First-principles data

| crystal | symmetry | method | formation energy referenced to the F-43m phases of CdTe and HgTe [meV per atom] |
|---|---|---|---|
| ordered Cd0.75Hg0.25Te | P-43m | MACE-MPA-0 (machine-learned potential) | 0.915 |